Computed values

- Si₀.₅Ge₀.₅(100), with OH on each dimer's Si and H on its Ge, on alternate sides of the row, band of the rock of CH3 bonded to N (mixed with the antisymmetric deformation of CH3 bonded to N; the highest in wavenumber of 3 such; 3 modes per cell) at the reacting site after the step O-H* + Hf(NMe2)4 → O-Hf(NMe2)3* + HNMe2, computational cell 1.2 nm² in area: r²SCAN+rVV10 (remark: one random arrangement of the alloy; the product may have lower forms) harmonic wavenumber of the lowest mode in the band 1278 cm-1, highest harmonic normal-mode frequency within the band 1284 cm-1
- α-quartz SiO₂(101̄0) with a vicinal OH density of 7.6 per nm², band of the rock of CH3 bonded to Si (mixed with the antisymmetric Si-C stretch of CH3 bonded to Si; motion of the slab's own bonds; the 3rd highest in wavenumber of 3 such; 2 modes per cell) at the reacting site after the step O-H* + SiMe3(NMe2) → O-SiMe3* + HNMe2, computational cell 1.3 nm² in area: r²SCAN+rVV10 (remark: such values missed their lab check in r2SCAN+rVV10; the product may have lower forms; less sure, as it couples to atoms that were held) harmonic wavenumber of the lowest mode in the band 669 cm-1, highest harmonic normal-mode frequency within the band 695 cm-1
- NH₂/NH-terminated β-Si₃N₄(0001) (6.0 NH₂ nm⁻², 6.0 NH nm⁻²), band of the scissor of NH2 bonded to Si (3 modes per cell) at the reacting site before the step N-H* + SiPh(OMe)3 → N-SiPh(OMe)2* + MeOH, computational cell 1.5 nm² in area: r²SCAN+rVV10 (remark: such values missed their lab check in r2SCAN+rVV10) harmonic wavenumber of the lowest mode in the band 1525 cm-1, highest harmonic normal-mode frequency within the band 1532 cm-1, harmonic vibrational frequency for an electric field normal to the surface 1532 cm-1, ω_harm (E ∥ surface) 1525 cm-1
- OH-functionalized Si(111) surface with one group bonded to each top-layer Si, band of the O-H stretch of OH bonded to Si (3 modes per cell) at the reacting site after the step O-H* + HfCl4 → O-HfCl3* + HCl, computational cell 1.2 nm² in area: r²SCAN+rVV10 (remark: an idealized termination; the product may have lower forms) harmonic wavenumber of the lowest mode in the band 3765 cm-1, highest harmonic normal-mode frequency within the band 3777 cm-1
- TiN(111) with 1 ML O in the next-layer N positions and H on one third of the O, band of the skeletal bend at Ti bonded to three N and three O (mixed with the motion of the slab's own bonds; 4 modes per cell), computational cell 0.9 nm² in area: r²SCAN+rVV10 (remark: such values missed their lab check in r2SCAN+rVV10; an idealized termination; less sure, as it couples to atoms that were held) harmonic wavenumber of the lowest mode in the band 304 cm-1, highest harmonic normal-mode frequency within the band 320 cm-1
- hydroxylated (001) surface of monoclinic ZrO₂ with 7.5 bridging OH groups per nm², band of the antisymmetric Zr-O stretch of OH bonded to two Zr (2 modes per cell) at the reacting site after the step O-H* + HfCl4 → O-HfCl3* + HCl, computational cell 1.1 nm² in area: r²SCAN+rVV10 (remark: such values missed their lab check in r2SCAN+rVV10; the product may have lower forms; less sure, as it couples to atoms that were held) harmonic wavenumber of the lowest mode in the band 520 cm-1, highest harmonic normal-mode frequency within the band 532 cm-1
- clean α-Al₂O₃(0001) surface, band of the antisymmetric C-H stretch of CH3 bonded to N (mixed with the antisymmetric C-H stretch of CH3 bonded to Si; the higher in wavenumber of 2 such; 2 modes per cell) at the reacting site after the step SiMe2(NMe2)2 → SiMe2(NMe2)* + NMe2*, computational cell 1.4 nm² in area: r²SCAN+rVV10 (remark: such values missed their lab check in r2SCAN+rVV10; other bonds also changed, which the equation doesn't show; the product may have lower forms) harmonic wavenumber of the lowest mode in the band 3120 cm-1, highest harmonic normal-mode frequency within the band 3130 cm-1
- bare rhodium (111) substrate, band of the antisymmetric C-H stretch of CH3 bonded to C (the highest in wavenumber of 3 such; 2 modes per cell) at the reacting site after the step ZnEt2 → ZnEt* + Et*, computational cell 1.0 nm² in area: r²SCAN+rVV10 (remark: such values missed their lab check in r2SCAN+rVV10; the product may have lower forms) harmonic wavenumber of the lowest mode in the band 3035 cm-1, highest harmonic normal-mode frequency within the band 3054 cm-1
- 4H-SiC(0001) with one Si–OH bond at every outermost Si atom, band of the antisymmetric C-H stretch of CH3 bonded to N (the higher in wavenumber of 2 such; 4 modes per cell) at the reacting site after the step O-H* + Hf(NMe2)4 → O-Hf(NMe2)3* + HNMe2, computational cell 1.0 nm² in area: r²SCAN+rVV10 (remark: an idealized termination; the product may have lower forms) harmonic wavenumber of the lowest mode in the band 3064 cm-1, highest harmonic normal-mode frequency within the band 3099 cm-1
- bare ruthenium (0001) substrate, band of the antisymmetric deformation of CH3 bonded to N (the lower in wavenumber of 2 such; 2 modes per cell) at the reacting site before the step NMe2* → NMe* + CH3* (earlier: NMe2 is adsorbed alone), computational cell 1.0 nm² in area: r²SCAN+rVV10 (remark: such values missed their lab check in r2SCAN+rVV10) harmonic wavenumber of the lowest mode in the band 1357 cm-1, highest harmonic normal-mode frequency within the band 1378 cm-1
- clean Ge(001)-2×1, band of the bend of GeH bonded to three Ge (2 modes per cell) at the reacting site after the step SiH3CH3(g) → SiH2CH3* + H* (at the two atoms of one dimer (bare Ge and bare Ge)), 2.6 nm² cell: r²SCAN+rVV10 (remark: the product may have lower forms) harmonic wavenumber of the lowest mode in the band 553 cm-1, highest harmonic normal-mode frequency within the band 559 cm-1
- bare tungsten (110) substrate, band of the antisymmetric deformation of CH3 bonded to C (2 modes per cell) at the reacting site after the step EtSH → SEt* + H* (EtSH dissociates at a bond to H), computational cell 1.1 nm² in area: r²SCAN+rVV10 (remark: such values missed their lab check in r2SCAN+rVV10; the product may have lower forms) harmonic wavenumber of the lowest mode in the band 1466 cm-1, highest harmonic normal-mode frequency within the band 1478 cm-1
- AlN(101̄0) passivated with one NH₂ group on every outermost Al and one H atom on every outermost N, band of the symmetric N-H stretch of weakly hydrogen-bonded NH2 bonded to Al (2 modes per cell) at the reacting site before the step N-H* + N-Hf(NH2)3* → (N)2Hf(NH2)2* + NH3 (earlier: HfCl4 binds at N-H and loses Cl as HCl, then NH3 replaces the grafted group's Cl with NH2, releasing HCl (three times)), computational cell 0.9 nm² in area: r²SCAN+rVV10 harmonic wavenumber of the lowest mode in the band 3460 cm-1, highest harmonic normal-mode frequency within the band 3490 cm-1
- θ-TaN(0001), with a full layer of NH in the places of the next N, band of the bend of NH bonded to three Ta (the 3rd highest in wavenumber of 3 such; 11 modes per cell), computational cell 0.9 nm² in area: r²SCAN+rVV10 (remark: such values missed their lab check in r2SCAN+rVV10; an idealized termination) harmonic wavenumber of the lowest mode in the band 596 cm-1, highest harmonic normal-mode frequency within the band 628 cm-1
- bare molybdenum (110) substrate, band of the umbrella of CH3 bonded to N (mixed with the antisymmetric deformation of CH3 bonded to Mo and Si; 2 modes per cell) at the reacting site after the step SiMe3(NMe2) → SiMe3* + NMe2*, computational cell 1.1 nm² in area: r²SCAN+rVV10 (remark: such values missed their lab check in r2SCAN+rVV10; the product may have lower forms) harmonic wavenumber of the lowest mode in the band 1419 cm-1, highest harmonic normal-mode frequency within the band 1445 cm-1
- GaN(10-10), with one NH2 on each top Ga and one H on each top N, band of the rock of CH3 bonded to Si (the highest in wavenumber of 3 such; 3 modes per cell) at the reacting site after the step N-H* + SiMe3(NMe2) → N-SiMe3* + HNMe2, 1.0 nm² cell: r²SCAN+rVV10 (remark: the product may have lower forms) harmonic wavenumber of the lowest mode in the band 822 cm-1, highest harmonic normal-mode frequency within the band 841 cm-1, harmonic vibrational frequency for an electric field normal to the surface 840 cm-1, ω_harm (E ∥ surface) 835 cm-1
- amorphous InGaZnO4 with 6.9 OH per nm², band of the antisymmetric deformation of CH3 bonded to C (4 modes per cell) at the reacting site before the step O-AlMe(OiPr)* + H2O → O-Al(OH)(OiPr)* + CH4 (earlier: AlMe2(OiPr) monomer binds at O-H and loses Me as CH4), 1.2 nm² cell: r²SCAN+rVV10 (remark: such values missed their lab check in r2SCAN+rVV10; one small patch, and a learned potential made the glass) harmonic wavenumber of the lowest mode in the band 1466 cm-1, highest harmonic normal-mode frequency within the band 1502 cm-1
- bare Ir(111), band of the skeletal bend at CH bonded to two C and Ir (mixed with the symmetric Ir-C stretch of CH bonded to two C and Ir; the 4th highest in wavenumber of 4 such; 2 modes per cell) at the reacting site after the step RuCp2 → Ru(C5H5)* + C5H5*, 1.0 nm² cell: r²SCAN+rVV10 (remark: such values missed their lab check in r2SCAN+rVV10; the product may have lower forms) harmonic wavenumber of the lowest mode in the band 414 cm-1, highest harmonic normal-mode frequency within the band 436 cm-1